We ran HSE06 on r2SCAN geometries on an In atom (bonded to 4 O and 1 H; to 5 O without the defect; 1.96 Å from the defect) at interstitial H (charge -1; as H on metal; nearest metals In at 1.9 Å, In at 2.0 Å, In at 2.9 Å, In at 3.3 Å and In at 3.4 Å) in amorphous In2O3 (remark: such values missed their lab check, which had only other elements; a learned potential made the glass; the structure isn't a minimum in HSE06; usually not the lowest form at this charge; the sign means little, as η is near 1) and found that its quadrupole coupling constant C_Q of ¹¹⁵In is 229 MHz. We ran r2SCAN ΔSCF on r2SCAN+rVV10 geometries on an F atom (bonded to C; one of 6 alike) of intact adsorbed hexafluoroacetylacetone (enol) on bare GaN(10-10) (coverage 1.01 per nm²) (remark: not checked against measurements; at best metastable, as a reacted form is lower) and found that its F 1s binding energy shift with respect to F bonded to C in Hhfac vapor, average of 6 like atoms is -1.73 eV, its initial-state part of the F 1s shift (relative to F bonded to C in gaseous Hhfac, a mean over 6 such atoms) is -0.58 eV and its final-state (screening) part of the F 1s shift (relative to F bonded to C in gaseous Hhfac, a mean over 6 such atoms) is -1.15 eV. We ran ωB97M-V//ωB97X-D3(BJ) on the gas-phase dissociative electron attachment e⁻ + Cr(C2Me2)(CO)4 → Cr(C2Me2)(CO)3⁻ + CO (C2Me2: 2-butyne) (remark: not checked against measurements; the double hybrid and the other functionals disagree) and found that its thermochemical threshold at 0 K is -0.09 eV. When the reaction Al(dmap)(CH3)* → Al(CH3)* + dmap* on Al/Cu-terminated θ-CuAl2(101) (dmap: 1-dimethylamino-2-propoxide) is calculated with rev-vdW-DF2 (remark: this method puts whole depositions too far uphill), the reaction energy with each species adsorbed separately is 0.49 eV. When the dissociation of Rh(acac)3* into Rh(acac)2* and acac* on Rh(211) with 5.6 preadsorbed O atoms per nm² (1.78 nm² cell, acac: acetylacetonate) is calculated with rev-vdW-DF2 (remark: this method missed its lab check on clean surfaces' barriers; DFT didn't follow the whole path; the clean surface's value is doubtful; it binds differently on the clean surface), the TS energy shift, covered minus clean surface, gas-referenced is 1.48 eV. When the band of the C-C stretch of CH3 bonded to C (mixed with the rock of CH3 bonded to C; the higher in wavenumber of 2 such; 2 modes per cell) at the reacting site after the step O-SiMe3* + [AlMe2(OiPr)]2 → O-Al2Me3(OiPr)2* + SiMe4 (earlier: SiMe3(NMe2) binds at O-H and loses NMe2 as HNMe2) on hydroxylated (101) face of α-cristobalite SiO2 with 4.9 OH nm⁻² present as single silanols (cell covering 1.6 square nanometres) is calculated with r2SCAN+rVV10 (remark: such values missed their lab check in r2SCAN+rVV10; the product may have lower forms), the lowest harmonic frequency in the band is 1159 cm^-1, the ν̃_harm of the band's highest-wavenumber component is 1167 cm^-1, the harmonic vibrational frequency for an electric field normal to the surface is 1160 cm^-1 and the band position (harmonic, electric vector parallel to the surface) is 1165 cm^-1. When O diffusion along the Σ9 (114)[1-10] symmetric tilt grain boundary in fcc Au is calculated with r2SCAN meta-GGA (remark: this method missed its lab check), the segregation energy, E_seg, with respect to the most stable bulk site in Au (negative for attraction) is -0.44 eV. We ran r2SCAN+rVV10//rev-vdW-DF2 on AlH(CH3)2* → AlH(CH3)* + CH3* on Al-terminated Al3Ta(110) with 3.6 N(CH3)2 nm⁻² preadsorbed (1.4 nm² of surface per periodic cell) (remark: this method puts whole depositions too far uphill; an adsorbed state may be short-lived) and found that its reaction energy with each species adsorbed separately is -0.49 eV. When the reaction La* + SMe2(g) → La(SMe2)* at a top La atom (originally bonded to 8 Cl) on LaCl3(10-10) (1.96 nm² cell) is calculated with RPBE//r2SCAN+rVV10 (remark: not checked against measurements), the reaction energy of the ligand's uptake is -0.24 eV. When the reaction AlH3(N(CH3)3)* → AlH3* + N(CH3)3* on Ru(0001) precovered with 3.1 Me-amd per nm² (1.59 nm² cell, Me-amd: N,N'-dimethylacetamidinate) is calculated with RPBE//rev-vdW-DF2 (remark: the barrier may be too high, as the path starts above the reactants' lowest state; the reactant is unbound in this method, so this means little), the reaction barrier measured from the adsorbed reactant is 0.78 eV. We ran RPBE//rev-vdW-DF2 on the surface reaction SiH3CH3_ads → SiH2CH3_ads + H_ads on Ti5Si3(0001), Si/Ti termination (remark: not checked against measurements; the program warned about an electronic state) and found that its reaction energy with each species adsorbed separately is -0.86 eV. When an Ir atom (bonded to 6 O) of intact adsorbed Ir(acac)3 on bare Ir(111) slab (at a coverage of 0.63/nm²) is calculated with RPBE ΔSCF on r2SCAN+rVV10 geometries (remark: its lab check passed, but had no case like this; less sure for a transition metal in a compound), the Ir 4f7/2 core-level binding energy relative to EF (calibrated against one experimental peak) is 61.62 eV and the Ir 4f7/2 binding energy shift relative to the substrate peak is 0.81 eV. We ran HSE06 on r2SCAN geometries on an In atom (bonded to 5 O; 2.83 Å from the defect) at an O vacancy (charge 0; the missing O was bonded to 4 In; nearest metals In at 1.9 Å, In at 2.3 Å, In at 2.6 Å, In at 2.6 Å and In at 2.8 Å) in amorphous In-Ga-Zn oxide (In:Ga:Zn = 3:1:1) (remark: such values missed their lab check, which had only other elements; a learned potential made the glass; it may ionize in a larger cell) and found that its quadrupole coupling constant C_Q of ¹¹⁵In is -251 MHz. We ran PBE0-D3(BJ)//ωB97X-D3(BJ) on the gas-phase abstraction reaction of H atoms with Al(C2H5)3 to give Al(CH3CH)(C2H5)2 and H2 and found that its enthalpy of reaction at 298 K is -42.5 kJ mol⁻¹. We ran harmonic transition-state theory on RPBE//rev-vdW-DF2 on the reaction H2* → 2 H* on Si-terminated PtSi(011) (axes b < a < c) precovered with 15.8 Si per nm² (1.58 nm² of surface per periodic cell) (remark: the search may have missed a lower arrangement of the layer) and found that its log10 of the forward rate constant in s⁻¹ at 200 °C is 1.7, its log10 of the forward rate constant in s⁻¹ at 300 °C is 3.0, its log10 of the forward rate constant in s⁻¹ at 400 °C is 3.9 and its base-10 logarithm of the reactive sticking coefficient at 300 °C is -8.8. We ran RPBE on r2SCAN geometries on a substitutional zinc impurity in Zr (P63/mmc, hexagonal) (remark: not checked against measurements) and found that its solution energy of Zn relative to bulk Zn is -0.16 eV. When the gas-phase ligand exchange Sc(acac)3 + AlH3 → ScH(acac)2 + AlH2(acac) (acac: acetylacetonate) is calculated with PW6B95-D3(BJ)//ωB97X-D3(BJ) (remark: not checked against measurements), the enthalpy of reaction at 298 K is -12.8 kJ mol⁻¹. We ran r2SCAN on r2SCAN+rVV10 geometries on reacted SiH3Cl (split into SiH3 (on O) and Cl (on Hf)) on HfO2 (amorphous, 6.7 surface OH per nm²) (at a coverage of 0.84/nm²) (remark: one small patch, and a learned potential made the glass; other products may be lower) and found that its vacuum level with the adsorbate relative to that of the adsorbate-free surface is 0.56 eV. We ran r2SCAN+rVV10 on AlN(0001) at 3 F per 4 top-layer Al, in which 1.0 N atoms per nm² have each been replaced by 3 F (simulation cell with a 1.00 nm² cross-section parallel to the surface) (remark: a rebuilt layer, which a real surface needn't reach; the polar slab has an unscreened field) and found that its back bonds broken per computational cell is 2. When an O atom (bonded to 1 In, 1 Ga and 1 Zn; 4.00 Å from the defect) at an O vacancy with one H 2.6 Å away (charge -1; as H on metal; the missing O was bonded to 2 In and 2 Zn; the metals nearest to the vacant site are Zn at 1.6 Å, In at 1.9 Å, In at 2.1 Å, Zn at 2.5 Å and Zn at 3.5 Å) in amorphous In-Ga-Zn-O (In:Ga:Zn = 2:1:1) is calculated with r2SCAN meta-GGA (remark: not checked against measurements; a learned potential made the glass; metals trap two of the electrons, and in HSE06 such forms are almost never as stable as charge +1; without the cell's charged background, about 0.2 eV higher per unit of positive charge; with the core hole its sign may differ), the O 1s binding energy shift without final-state effects, relative to the O average in the defect-free film is -0.67 eV and the O 1s binding energy shift in the initial-state approximation, relative to the same atom without the defect is -0.19 eV. When the reaction O-H* + O-Zn(OH)* → (O)2Zn* + H2O (condensation; following O-H* + ZnMe2 → O-ZnMe* + CH4 and then O-ZnMe* + H2O → O-Zn(OH)* + CH4; the grafted Zn is bonded to one O and one OH of the surface) on hexagonal wurtzite ZnO(0001) surface hydroxylated with 5.6 bridge-bonded OH per nm² (cell cross-section 1.08 nm² parallel to the surface) is calculated with transition-state theory on RPBE//r2SCAN+rVV10 (remark: not checked against measurements; may be largely strain; the polar slab has an unscreened field; the products lie above the transition state), the log k (base 10, s⁻¹), 100 °C is -0.4, the log k (base 10, s⁻¹), 200 °C is 2.3, the log k (base 10, s⁻¹), 300 °C is 4.0 and the log k (base 10, s⁻¹), 400 °C is 5.2. When the reaction O-TaCl4* + H2O → O-TaCl3(OH)* + HCl (co-reactant's ligand exchange; following O-H* + TaCl5 → O-TaCl4* + HCl; the grafted Ta is bonded to two O of the surface; one surface proton has also moved) on hydroxylated hexagonal La2O3(0001) at a coverage of 10.0 OH per nm² (cell cross-section 1.20 nm² parallel to the surface) is calculated with r2SCAN+rVV10 (remark: the saddle may be that of another motion), the ΔE_ZPE of the intrinsic activation barrier (adsorbed state → TS) is -0.14 eV and the zero-point vibrational energy (ZPVE) correction to the TS energy, relative to the separated reactants is 0.08 eV. When the ligand transfer F* + AlCl2(CH3) → Cl* + AlFCl(CH3), which hands Cl to a top La atom (originally bonded to 9 F) on LaF3(0001) (simulation cell with a 1.33 nm² cross-section parallel to the surface) is calculated with r2SCAN+rVV10 (remark: not checked against measurements; other bonds change too), the ΔE_rxn (separated reactants → separated products) is -0.34 eV, the reaction energy with products still adsorbed, relative to the separated reactants is -2.74 eV and the product desorption energy is 2.40 eV. When technetium on the titanium site in rutile (O2Ti) (net magnetization 0 μB (q = +3), 1 μB (q = +2)) is calculated with HSE06 hybrid DFT (remark: depends on the cell's size), the triple donor level (3+/2+) above Ev is 1.05 eV and the triple donor level (3+/2+) below Ec is 2.37 eV. We ran LC-ωPBE-D3(BJ)/SMD//B3LYP-D4 on Ga-P bond oxidation in an aqueous medium with H2O2 as the oxidizing agent (GaP represented by a GaCl2(H2O)-PH2 cluster) (3 extra explicit H2O, [etchant] = 1 M, multistep oxidation pathway) (remark: this method missed its lab check; B3LYP-D4 and ωB97M-V disagree, so the saddle may be misplaced; the metal has fewer neighbors than in many solids, so may react far more easily than its film; the metal may hold too few waters; ωB97M-V's barriers on metals are below measured ones) and found that its log10(k_Eyring/s⁻¹) per bond at 25 °C with 1 mol/L etchant is -7.4. We ran optB86b-vdW on r2SCAN geometries on vacancy-mediated migration of zinc in Al3Ru2 (I4/mmm, tetragonal) (occupying the Ru lattice site, associated with a missing Ru atom) (remark: not checked against measurements) and found that its vacancy–solute binding energy, positive for attraction is 0.39 eV. When the reaction Si-N + CH3OH → Si-OCH3 + H-N of one molecule with one Si-N bond in SiBCN glass (H atomic fraction 8%, model stoichiometry Si28B24N54C8H10) (at the top of the reaction barrier for one typical 1.75 Å bond, first shell of the attacked Si: 4 N, of the leaving N: 3 Si at 99° and 125° to the bond) is calculated with r2SCAN+rVV10 (remark: the glass is a bond-switching model; other bonds change too; the attacked bond doesn't fully break), the atoms-in-molecules (AIM) charge on the Si undergoing attack is 3.09 e, the q_Bader(leaving N) is -2.09 e, the atoms-in-molecules (AIM) net charge of the molecule's oxygen is -1.32 e and the atoms-in-molecules (AIM) net charge of the transferred hydrogen is 0.43 e. When the aqueous cleavage of the Si-O bond of Si(OH)F2-OH by H2PO4⁻ (3 further explicit waters, etchant at 1 mol/L, associative path) is calculated with ωB97M-V/SMD//B3LYP-D4 (remark: this method missed its lab check; the change with temperature is unreliable), the maximum Gibbs energy rise from the reactants or any minimum to a later transition state at 80 °C is 38.5 kJ mol⁻¹, the log10(k_Eyring/s⁻¹) per bond at 80 °C with 1 mol/L etchant is 7.2, the maximum Gibbs energy rise from the reactants or any minimum to a later transition state at 160 °C is 53.2 kJ mol⁻¹ and the log10(k_Eyring/s⁻¹) per bond at 160 °C with 1 mol/L etchant is 6.5. When the reaction Ni(tmeda)Cl2* → NiCl2* + tmeda* on Ni(111) (tmeda: tetramethylethylenediamine) is calculated with rev-vdW-DF2 (remark: this method puts whole depositions too far uphill), the reaction energy with each species adsorbed separately is -0.48 eV. We ran r2SCAN ΔSCF on r2SCAN+rVV10 geometries on an N atom (bonded to C and W, and to Si of the surface) of intact adsorbed W(NtBu)2(NMe2)2 on β-Si3N4 (0001) surface without adsorbates (at a coverage of 0.67/nm²) (remark: not checked against measurements; the surface is metastable, as it has a lower form; partly dissociated, with a bond stretched by over 18%; less sure, as electrons probably drifted into a level that the hole pulls down) and found that its core-level N 1s binding-energy shift (relative to N bonded to C and W in gaseous W(NtBu)2(NMe2)2) is 0.71 eV and its final-state (screening) part of the N 1s shift (relative to N bonded to C and W in gaseous W(NtBu)2(NMe2)2) is -1.03 eV. When a ferroelectric Pca2_1 Hf0.5Zr0.5O2(001) film sandwiched between Ag(111) electrodes under short-circuit conditions (8 cation planes thick, ordered alloy, fcc Ag strained to fit the film, abrupt single-domain model, polarization counted from cubic fluorite, polarized from bottom to top, with one O moved from the film's outermost layer into the electrode at the bottom interface, one per 79 Å², neutral cell) is calculated with PBEsol on r2SCAN+rVV10 geometries (remark: the same calculation in r2SCAN+rVV10 missed its lab check), the energy to transfer that O atom into the electrode is 3.08 eV. We ran PBEsol on rescaled r2SCAN geometries on the V_Mo–B complex in MoP (P-6m2, hexagonal) (B neighbouring 3 P and 3 Mo, vacancy creation included, B dissolved from rhombohedral α-B, Mo removed to its elemental phase) (remark: not checked against measurements) and found that its solution energy without ZPE correction is 3.96 eV.